We ran r²SCAN on MnPt2Cu (P4/mmm) and found that its magnetization M is 0.0 μB per atom.
When Ti2Cd (I4/mmm) is calculated with r²SCAN, the V_zz(Ti) is -1.07 ×10²¹ V/m², the electric field gradient asymmetry η at the titanium nucleus is 0.00, the magnitude of C_Q(Ti) is 6.37 MHz, the highest pure quadrupole resonance frequency of titanium is 1.36 MHz, the V_zz(Cd) is -12.1 ×10²¹ V/m² and the electric field gradient asymmetry η at the cadmium nucleus is 0.00.
We ran r²SCAN on TaCrP (P-62m) and found that its compression modulus is 216 GPa.
When Ag2Au5 (C2/c) is calculated with r²SCAN, the Ag 4d PDOS per atom integrated over occupied states is 9.9, the E_F-referenced center of mass of the occupied Ag 4d partial DOS is -4.58 eV, the Au 5d PDOS per atom integrated over occupied states is 9.8 and the E_F-referenced center of mass of the occupied Au 5d partial DOS is -4.25 eV.
We ran r²SCAN on La2Rh2Ag (Immm) and found that its average interband ε₂ between 800 and 2500 nm is 26.
When Sc2Ni6Al (P-3m1) is calculated with r²SCAN, the reflectivity (450 nm) is 58 %, the reflectivity (550 nm) is 59 %, the reflectivity (633 nm) is 62 % and the reflectivity (650 nm) is 63 %.
When Ba2(H2PO3)2(C2O4) (C2/c) is calculated with r²SCAN+rVV10, the modulus of elasticity in shear is 21.2 GPa, the E-modulus is 56.1 GPa, the negative ratio of transverse to axial strain is 0.32, the D_calc is 3.57 g/cm³, the hydrostatic bulk modulus is 51.4 GPa and the A^U is 0.68.
When LiAgCuCl4 (Imma) is calculated with r²SCAN, the energy above hull (E_hull) is 37 meV/atom, the cohesion energy is 3.00 eV per atom and the D_calc is 3.60 g/cm³.
When ZrNbPt4 (C2/m) is calculated with r²SCAN, the ε′(633 nm) is 17 and the ε_2 at 633 nm is 16.
When Y6PdAu5 (Cmmm) is calculated with r²SCAN, the mean atomic volume is 23 Å^3/atom.
When Ca2Ir3ZnSi4 (P-4m2) is calculated with r²SCAN, the Fermi-level density of states is 0.49 per eV per atom.
When Sr3Cu4Sb4 (Immm) is calculated with r²SCAN, the plasma energy ħω_p is 2.30 eV, the Fermi velocity v_F (rms) is 5.70 ×10⁵ m/s, the ρλ is 55.9 ×10⁻¹⁶ Ω m², the smallest principal plasma frequency is 0.70 eV, the max. plasma freq. is 3.01 eV and the ρλ product along the best axis is 35.3 ×10⁻¹⁶ Ω m².
We ran r²SCAN+rVV10 on K3Ac2PuS6 (C2/m) and found that its effective mass of conduction electrons along a direction inclined 16° to the reciprocal lattice vector a* is 15 m0.
When SrMgNi2In4 (Amm2) is calculated with r²SCAN, the average atomic basin volume of strontium from Bader analysis is 18.3 Å3, the average atomic basin volume of magnesium from Bader analysis is 8.4 Å3, the average atomic basin volume of nickel from Bader analysis is 19.6 Å3 and the average atomic basin volume of indium from Bader analysis is 25.7 Å3.
When ZrPd12Sn3 (P4/mmm) is calculated with r²SCAN, the unscreened free-carrier plasma energy ħω_p is 2.57 eV, the lowest bare plasma energy over all polarisations is 2.17 eV, the LSPR quality factor −ε′/ε″ (λ = 633 nm) is 0.11, the absorptance averaged over the solar spectrum in the opaque limit is 38 %, the light transmittance τ_v of a 10 nm layer is 15 % and the spectral extent of optical hyperbolicity is 0.00 eV.
When HfIr6Si4 (P-6m2) is calculated with r²SCAN, the hafnium 5d density of states at the Fermi energy per eV per hafnium atom is 0.40, the iridium 5d density of states at the Fermi energy per eV per iridium atom is 0.56 and the silicon 3p density of states at the Fermi energy per eV per silicon atom is 0.12.